Simulation summary

scission of surface-bound CCCHCO into surface-bound CHCC and CO on Rh(100) / RPBE//rev-vdW-DF2 (remark: not checked against measurements) / ΔE of reaction with adsorbates at infinite separation: -0.41 eV
Si, O_{i}-Au_{Si} complex, net spin 1 μB at charge 0 and 0 μB at charge -1 / HISS / mass-weighted displacement ΔQ between charge states 0 and -1: 1.76 amu^½ Å / largest shift in atomic position between the relaxed 0 and -1 charge states: 0.09 Å
(100)-oriented NiO with a clean surface, reaction Ni* + 2 Htfac(g) → Ni vacancy holding 2 H + Ni(tfac)2(g) (tfac = trifluoroacetylacetonate) at a top Ni atom (originally bonded to 5 O), 1.38 nm² cell / rev-vdW-DF2//r2SCAN+rVV10 (remark: r2SCAN+rVV10 missed its lab check on which materials etch; another spin state is close in energy) / total reaction energy per atom removed: -0.75 eV
the reaction Mo(acac)2* → Mo(CH3C(O)CHC(CH2)O)(acac)* + H* on Mo(111), acac: acetylacetonate / harmonic transition-state theory on rev-vdW-DF2 (remark: this method missed its lab check on barriers) / log10 of the forward rate constant in s⁻¹ at 200 °C: 6.4 / log10 of the forward rate constant in s⁻¹ at 300 °C: 7.7 / log10 of the forward rate constant in s⁻¹ at 400 °C: 8.5 / 300 °C reverse rate constant per site at unit coverages, log10(k/s⁻¹): 3.8
MoS2, recoiling S atom, 2H polytype, bonded to 3 Mo, 150-atom cell at 0 K, at r2SCAN+rVV10's lattice, kicked about 3° off [0001], 47° from pointing at a bonded neighbour, on a line that passes 0.2 Å from the S atom 3.1 Å ahead, one trajectory after a recoil of 32.6 eV / r2SCAN molecular dynamics / kinetic energy of the primary knock-on atom at 4.06 fs: 29.57 eV / kinetic energy of the primary knock-on atom at 5.77 fs: 26.56 eV / kinetic energy of the primary knock-on atom at 8.54 fs: 21.06 eV / kinetic energy of the primary knock-on atom at 11.67 fs: 15.78 eV / kinetic energy of the primary knock-on atom at 18.96 fs: 1.91 eV / kinetic energy of the primary knock-on atom at 26.11 fs: 0.79 eV
amorphous 2:3:1 indium-gallium-zinc oxide, In atom (bonded to 6 O at 2.04 to 2.38 Å), defect-free, quenched sample 7 / r2SCAN with semicore states (remark: such values missed their lab check, which had only other elements; a learned potential made the glass) / C_Q (e²qQ/h) of ¹¹⁵In: -122 MHz
(001)-oriented polar orthorhombic ZrO2 (space group Pca2_1) between short-circuited (110)-oriented tungsten electrodes, 8 cation planes thick, bcc W strained to fit the film, abrupt single-domain model, polarization counted from cubic fluorite, with 1/2 N added for each outermost cation at its top interface, polarized toward the top interface / PBEsol on r2SCAN+rVV10 geometries (remark: the same calculation in HSE06 missed its lab check) / Φn (P pointing away from the interface): 1.29 eV / n-type Schottky barrier with polarisation pointing towards the interface: 1.23 eV / hole barrier Φh at the interface with negative bound polarization charge: 2.57 eV / hole injection barrier at the electrode to which the polarization points: 2.63 eV
Cu2O (Pn-3m), Cl_{O}-Cl_{O} complex, in its lowest form at each charge / r2SCAN (remark: the supercell may bias an open shell's anisotropy; not checked against measurements) / lowest principal value of the elastic dipole tensor for q = -1, EF = E_VBM (positive = expansive): -11.4 eV / P2 (principal elastic dipole components ordered P1 ≤ P2 ≤ P3, positive = expansive), q = -1, EF = E_VBM: -7.5 eV / largest principal value of the elastic dipole tensor in charge state -1 with the Fermi level at the VBM (positive for lattice expansion): -4.2 eV
the reaction Ru(chd)* → Ru* + chd* on Al/Ru-terminated RuAl(110), chd: 1,3-cyclohexadiene / optB88-vdW//rev-vdW-DF2 (remark: the same calculation in rev-vdW-DF2 missed its lab check) / intrinsic activation energy of the surface step, from the adsorbed reactant: 0.90 eV
the reaction SiHBr3* → SiBr3* + H* on C54-TiSi2(131) / non-spin-polarized r2SCAN+rVV10//rev-vdW-DF2 in VASP (remark: the same calculation in rev-vdW-DF2 missed its lab check; these minima needn't be the lowest) / forward activation energy from the local minimum immediately preceding the transition state: 0.086 eV / reverse barrier height measured from the first local minimum past the saddle point: 0.804 eV
O-covered W(110) (0.50 ML, threefold sites, 2×1), surface W atom (bonded to O and 10 W, and to C of the adsorbate; 1.1 Å below the adsorbate-free surface's top heavy atom; one of 2 alike) beside reacted Mo(CO)6 (split into C5MoO5 (on O) and CO (on W)), coverage 0.88 per nm² / r2SCAN on r2SCAN+rVV10 geometries (remark: other products may be lower) / initial-state Bader charge of W (no core hole): 0.67 e / final-state partial charge on W from Bader analysis, including the charge of the core hole: 0.12 e / range of initial-state W 4f7/2 core-level shifts among like atoms (max − min): 0.06 eV
aqueous cleavage of the Si-O bond of Si(OH)2-O in the ring Si(OH)2O(SiH2O)3 (a cluster model of SiO2) by F⁻ with NH4⁺, 3 further explicit waters, etchant at 1 mol/L, its parts already together, associative path / ωB97M-V/C-PCM//B3LYP-D4 (remark: this method missed its lab check) / relative Gibbs energy of the pre-reactive complex (25 °C, separated reactants as zero): 15.7 kJ/mol / first transition-state free energy referenced to the reactants at infinite separation (silicon–fluorine bond formation, 25 °C): 42.5 kJ/mol / free energy of the adduct intermediate relative to the isolated reactants at 25 °C: 20.3 kJ/mol / ΔG_TS2 relative to the free reactants (Si-O breaking, T = 25 °C): 61.2 kJ/mol / ΔG(separated reactants → product complex) at 25 °C: 27.3 kJ/mol